DFT results

r²SCAN ΔSCF on r²SCAN+rVV10 geometries run on hydroxylated (111)-oriented slab of bixbyite Y₂O₃ with 3.1 bridged OH groups per nm², surface Y atom (bonded to 6 O, and to O of the adsorbate; 1.2 Å below the adsorbate-free surface's top heavy atom) beside reacted MoO2Cl2 (split into ClMoO2 (on O and Y) and Cl (on Y)), at a coverage of 0.52/nm² (remark: its lab check passed, but had no case like this; other products may be lower; less sure for a transition metal in a compound) finished: Y 3d5/2 CLS relative to the substrate component = 0.41 eV, initial-state contribution to the substrate-referenced yttrium 3d5/2 binding-energy shift = 0.39 eV, final-state (screening) contribution to the Y 3d5/2 binding energy shift from the substrate line = 0.02 eV